DFT-PBEsol gives WAlGaO6 (P-31c, No. 163) an elastic constant C13 of 120.0 GPa, an elastic constant C33 of 284.2 GPa, an elastic constant C44 of 86.71 GPa, a Poisson's ratio (Hill average) of 0.287, a longitudinal speed of sound in a polycrystal of 6.915 km/s and a transverse speed of sound in a polycrystal of 3.777 km/s. DFT-PBEsol predicts that Pb3CdSe2Te2 (R3m) has an elastic constant C13 of 41.48 GPa, an elastic constant C33 of 71.29 GPa, an elastic constant C44 of 27.01 GPa, a Poisson's ratio (Hill average) of 0.325, a longitudinal speed of sound in a polycrystal of 3.123 km/s and a transverse speed of sound in a polycrystal of 1.591 km/s. DFT-PBEsol gives AlCu2Mo (P4/mmm, No. 123) an elastic constant C13 of 145.6 GPa, an elastic constant C33 of 244.5 GPa, an elastic constant C44 of 108.7 GPa, a Drude plasma energy (mean over directions) of 4.055 eV, a Drude plasma energy (in the basal plane) of 4.092 eV and a Drude plasma energy (along c) of 3.980 eV. DFT-PBEsol gives Sr2SeH2 (P-3m1) an elastic constant C13 of 26.48 GPa, an elastic constant C33 of 77.89 GPa, an elastic constant C44 of 29.89 GPa, a Poisson's ratio (Hill average) of 0.234, a longitudinal speed of sound in a polycrystal of 4.387 km/s and a transverse speed of sound in a polycrystal of 2.586 km/s. DFT-PBEsol gives MgPt2Al (P4/mmm) an elastic constant C13 of 129.1 GPa, an elastic constant C33 of 219.2 GPa, an elastic constant C44 of 81.24 GPa, a Drude plasma energy (mean over directions) of 6.382 eV, a Drude plasma energy (in the basal plane) of 5.952 eV and a Drude plasma energy (along c) of 7.166 eV. DFT (LDA) gives ordered BeS0.8Te0.2 (I-4m2, No. 119) an elastic constant C13 of 61.75 GPa, an elastic constant C33 of 147.1 GPa, an elastic constant C44 of 75.73 GPa, a Poisson's ratio (Hill average) of 0.225, a longitudinal speed of sound in a polycrystal of 7.279 km/s and a transverse speed of sound in a polycrystal of 4.336 km/s. BEEF-vdW gives ordered Mg0.5Cd0.25Hg0.25Te (I-4, No. 82) an elastic constant C13 of 27.02 GPa, an elastic constant C33 of 42.34 GPa, an elastic constant C44 of 17.19 GPa, a Poisson's ratio (Hill average) of 0.330, a longitudinal speed of sound in a polycrystal of 3.108 km/s and a transverse speed of sound in a polycrystal of 1.566 km/s. DFT-PBEsol predicts that ZnNi2V (P4/mmm, No. 123) has an elastic constant C13 of 158.1 GPa, an elastic constant C33 of 275.3 GPa, an elastic constant C44 of 130.6 GPa, a Poisson's ratio (Hill average) of 0.303, a longitudinal speed of sound in a polycrystal of 6.113 km/s and a transverse speed of sound in a polycrystal of 3.252 km/s. DFT-HSE06 predicts that MoNbTiSi (P4mm, No. 99) has an elastic constant C13 of 125.2 GPa, an elastic constant C33 of 367.2 GPa, an elastic constant C44 of 97.92 GPa, a Poisson's ratio (Hill average) of 0.300, a longitudinal speed of sound in a polycrystal of 6.701 km/s and a transverse speed of sound in a polycrystal of 3.582 km/s. DFT-PBEsol predicts that Sr2Ba2P2O (I4/mmm, No. 139) has an elastic constant C13 of 24.40 GPa, an elastic constant C33 of 94.62 GPa, an elastic constant C44 of 21.73 GPa, a Poisson's ratio (Hill average) of 0.249, a longitudinal speed of sound in a polycrystal of 4.491 km/s and a transverse speed of sound in a polycrystal of 2.595 km/s. DFT-HSE06 gives Al2CuTi (P4/mmm, No. 123) an elastic constant C13 of 84.00 GPa, an elastic constant C33 of 188.4 GPa, an elastic constant C44 of 99.16 GPa, a Poisson's ratio (Hill average) of 0.234, a longitudinal speed of sound in a polycrystal of 6.937 km/s and a transverse speed of sound in a polycrystal of 4.086 km/s. DFT-r2SCAN gives Ca2BaSb2 (P-3m1, No. 164) an elastic constant C13 of 20.76 GPa, an elastic constant C33 of 43.82 GPa, an elastic constant C44 of 24.62 GPa, a Poisson's ratio (Hill average) of 0.257, a longitudinal speed of sound in a polycrystal of 3.807 km/s and a transverse speed of sound in a polycrystal of 2.178 km/s. DFT-PBEsol predicts that HfPd2O6 (P-31m) has an elastic constant C13 of 178.8 GPa, an elastic constant C33 of 234.8 GPa, an elastic constant C44 of 137.7 GPa, a Poisson's ratio (Hill average) of 0.313, a longitudinal speed of sound in a polycrystal of 6.508 km/s and a transverse speed of sound in a polycrystal of 3.398 km/s. DFT-PBEsol gives YCuOSe (P4/nmm) an elastic constant C13 of 62.24 GPa, an elastic constant C33 of 113.6 GPa, an elastic constant C44 of 31.07 GPa, a Poisson's ratio (Hill average) of 0.305, a longitudinal speed of sound in a polycrystal of 4.781 km/s and a transverse speed of sound in a polycrystal of 2.530 km/s. HISS gives TaNiAl2 (P4/mmm) an elastic constant C13 of 129.3 GPa, an elastic constant C33 of 244.3 GPa, an elastic constant C44 of 134.4 GPa, a Poisson's ratio (Hill average) of 0.265, a longitudinal speed of sound in a polycrystal of 5.951 km/s and a transverse speed of sound in a polycrystal of 3.364 km/s. DFT-PBEsol predicts that Sc2BiLaO6 (R3, No. 146) has an elastic constant C13 of 70.51 GPa, an elastic constant C33 of 149.4 GPa, an elastic constant C44 of 64.60 GPa, a Poisson's ratio (Hill average) of 0.281, a longitudinal speed of sound in a polycrystal of 5.648 km/s and a transverse speed of sound in a polycrystal of 3.117 km/s. DFT-PBEsol gives ordered ZnSe0.6Te0.4 (R3m, No. 160) an elastic constant C13 of 34.12 GPa, an elastic constant C33 of 106.8 GPa, an elastic constant C44 of 22.95 GPa, a Poisson's ratio (Hill average) of 0.301, a longitudinal speed of sound in a polycrystal of 4.094 km/s and a transverse speed of sound in a polycrystal of 2.184 km/s. DFT-PBEsol gives BiAlZn2O6 (R3, No. 146) an elastic constant C13 of 91.88 GPa, an elastic constant C33 of 218.1 GPa, an elastic constant C44 of 26.19 GPa, a Poisson's ratio (Hill average) of 0.363, a longitudinal speed of sound in a polycrystal of 5.588 km/s and a transverse speed of sound in a polycrystal of 2.589 km/s. DFT-PBEsol predicts that AlPtCaSr (R3m, No. 160) has an elastic constant C13 of 16.73 GPa, an elastic constant C33 of 25.58 GPa, an elastic constant C44 of 6.87 GPa, a Drude plasma energy (mean over directions) of 4.019 eV, a Drude plasma energy (in the basal plane) of 4.236 eV and a Drude plasma energy (along c) of 3.544 eV. DFT-r2SCAN gives B2CTe (I-42d) an elastic constant C13 of 98.49 GPa, an elastic constant C33 of 328.1 GPa, an elastic constant C44 of 171.1 GPa, a Poisson's ratio (Hill average) of 0.160, a longitudinal speed of sound in a polycrystal of 7.981 km/s and a transverse speed of sound in a polycrystal of 5.080 km/s. DFT-PBEsol predicts that RhNiRu (I4mm, No. 107) has an elastic constant C13 of 213.7 GPa, an elastic constant C33 of 380.2 GPa, an elastic constant C44 of 185.3 GPa, a Drude plasma energy (mean over directions) of 6.640 eV, a Drude plasma energy (in the basal plane) of 6.995 eV and a Drude plasma energy (along c) of 5.865 eV. DFT-PBEsol predicts that Pb2Fe (P42/mnm, No. 136) (remark: not the ground state) has an elastic constant C13 of 10.16 GPa, an elastic constant C33 of 58.85 GPa, an elastic constant C44 of 35.48 GPa, a largest spin moment on one atom of 1.302 μB, a Poisson's ratio (Hill average) of 0.118 and a longitudinal speed of sound in a polycrystal of 2.688 km/s. DFT (LDA) predicts that ScTeH (P-6m2, No. 187) has an elastic constant C13 of 51.18 GPa, an elastic constant C33 of 180.7 GPa, an elastic constant C44 of 84.67 GPa, a Poisson's ratio (Hill average) of 0.189, a longitudinal speed of sound in a polycrystal of 5.464 km/s and a transverse speed of sound in a polycrystal of 3.385 km/s. DFT-PBEsol gives AlCu2Ag (P-6m2, No. 187) an elastic constant C13 of 85.53 GPa, an elastic constant C33 of 231.5 GPa, an elastic constant C44 of 44.72 GPa, a Poisson's ratio (Hill average) of 0.325, a longitudinal speed of sound in a polycrystal of 5.028 km/s and a transverse speed of sound in a polycrystal of 2.562 km/s. vdW-DF3-opt1 predicts that AgY2In (P4/mmm, No. 123) has an elastic constant C13 of 60.86 GPa, an elastic constant C33 of 100.3 GPa, an elastic constant C44 of 43.25 GPa, a Poisson's ratio (Hill average) of 0.309, a longitudinal speed of sound in a polycrystal of 4.055 km/s and a transverse speed of sound in a polycrystal of 2.131 km/s. DFT-HSE06 gives Li2RbF3 (I4/mmm, No. 139) an elastic constant C13 of 16.21 GPa, an elastic constant C33 of 86.56 GPa, an elastic constant C44 of 19.12 GPa and a Poisson's ratio (Hill average) of 0.331. DFT-r2SCAN gives MgCd4Te5 (I-4m2) an elastic constant C13 of 34.35 GPa, an elastic constant C33 of 50.37 GPa, an elastic constant C44 of 19.59 GPa, a Poisson's ratio (Hill average) of 0.343, a longitudinal speed of sound in a polycrystal of 3.333 km/s and a transverse speed of sound in a polycrystal of 1.628 km/s. DFT-PBEsol gives Na2HgGeSe4 (I-42m) an elastic constant C13 of 13.80 GPa, an elastic constant C33 of 76.42 GPa, an elastic constant C44 of 8.30 GPa, a Poisson's ratio (Hill average) of 0.324, a longitudinal speed of sound in a polycrystal of 2.797 km/s and a transverse speed of sound in a polycrystal of 1.428 km/s. DFT-PBEsol predicts that Ca2MgTe3 (P-3m1) has an elastic constant C13 of 29.16 GPa, an elastic constant C33 of 73.18 GPa, an elastic constant C44 of 30.64 GPa, a Poisson's ratio (Hill average) of 0.252, a longitudinal speed of sound in a polycrystal of 4.113 km/s and a transverse speed of sound in a polycrystal of 2.369 km/s. DFT-PBEsol predicts that AgLi3Cl4 (R3m, No. 160) has an elastic constant C13 of 21.10 GPa, an elastic constant C33 of 45.35 GPa, an elastic constant C44 of 5.67 GPa, a Poisson's ratio (Hill average) of 0.392, a longitudinal speed of sound in a polycrystal of 3.615 km/s and a transverse speed of sound in a polycrystal of 1.526 km/s. HISS predicts that BeLi2SiTe4 (I-4, No. 82) has an elastic constant C13 of 30.13 GPa, an elastic constant C33 of 48.05 GPa, an elastic constant C44 of 26.45 GPa, a Poisson's ratio (Hill average) of 0.286, a longitudinal speed of sound in a polycrystal of 3.685 km/s and a transverse speed of sound in a polycrystal of 2.018 km/s. rVV10 gives Sr2SI2 (R-3m, No. 166) an elastic constant C13 of 13.06 GPa, an elastic constant C33 of 31.85 GPa, an elastic constant C44 of 9.50 GPa and a Poisson's ratio (Hill average) of 0.272.